Computed values

Crystal	Case	Method	Remark	Result
amorphous InGaZnO4	Ga atom (bonded to 4 O; 3.34 Å from the defect) at interstitial H (charge -1; as H on metal; nearest metals In at 1.9 Å, In at 2.0 Å, Ga at 3.2 Å, Ga at 3.3 Å and Ga at 3.4 Å)	r²SCAN	such values missed their lab check; a learned potential made the glass; usually not the lowest form at this charge; includes a lasting rearrangement of the glass	quadrupole interaction constant C_Q of the ⁷¹Ga nucleus 20.2 MHz; quadrupolar asymmetry parameter ηQ 0.86
Ga₂O₃ (amorphous)	Ga atom (neighbours O at 1.87, 1.89 and 1.90 Å; H at 1.53 Å; nearest metal Ga at 3.04 Å; 1.53 Å from the defect) at interstitial H (charge -1; as H on metal; nearest metals Ga at 1.5 Å, Ga at 3.0 Å, Ga at 3.1 Å, Ga at 3.1 Å and Ga at 3.2 Å)	LAK on r2SCAN geometries	such values missed their lab check; a learned potential made the glass; usually not the lowest form at this charge	quadrupole interaction constant C_Q of the ⁷¹Ga nucleus -32.8 MHz; quadrupolar asymmetry parameter ηQ 0.10
a-InGaZnO (In:Ga:Zn = 1:3:6)	Ga atom (bonded to 5 O at 1.89 to 2.05 Å), defect-free, quenched sample 1	LAK on r2SCAN geometries	such values missed their lab check; a learned potential made the glass	quadrupole interaction constant C_Q of the ⁷¹Ga nucleus 8.7 MHz
a-InGaZnO (In:Ga:Zn = 2:1:1)	Ga atom (neighbours O at 1.82, 1.83 and 1.90 Å; H at 1.59 Å; nearest metal Ga at 3.07 Å; 1.59 Å from the defect) at an O vacancy holding one H (charge -1; as H on metal; the missing O was bonded to 2 In and 1 Ga; nearest metals In at 1.9 Å, Ga at 2.1 Å, In at 2.3 Å, Zn at 2.7 Å and Zn at 3.2 Å)	LAK on r2SCAN geometries	such values missed their lab check; a learned potential made the glass; it may ionize in a larger cell; metals trap two of the electrons, and in HSE06 such forms are almost never as stable as charge +1; the sign means little, as η is near 1	quadrupole interaction constant C_Q of the ⁷¹Ga nucleus 14.9 MHz; quadrupolar asymmetry parameter ηQ 0.91
a-InGaZnO (In:Ga:Zn = 1:3:2)	Ga atom (bonded to 4 O; 3.96 Å from the defect) at interstitial H (charge -1; as a hydroxyl; nearest metals Ga at 2.3 Å, Zn at 2.6 Å, Ga at 2.7 Å, Zn at 2.9 Å and Zn at 3.3 Å)	LAK on r2SCAN geometries	such values missed their lab check; a learned potential made the glass; metals trap two of the electrons, and in HSE06 such forms are almost never as stable as charge +1	quadrupole interaction constant C_Q of the ⁷¹Ga nucleus 17.4 MHz
a-InGaZnO (In:Ga:Zn = 4:1:1)	Ga atom (bonded to 6 O at 1.90 to 2.11 Å), defect-free, quenched sample 3	r2SCAN with semicore states	such values missed their lab check; a learned potential made the glass	quadrupole interaction constant C_Q of the ⁷¹Ga nucleus -8.3 MHz
amorphous Ga-Zn-O with Ga:Zn = 5:1	Ga atom (bonded to 4 O at 1.83 to 1.92 Å), defect-free, quenched sample 1	HSE06 on r2SCAN geometries	such values missed their lab check; a learned potential made the glass	quadrupole interaction constant C_Q of the ⁷¹Ga nucleus 19.7 MHz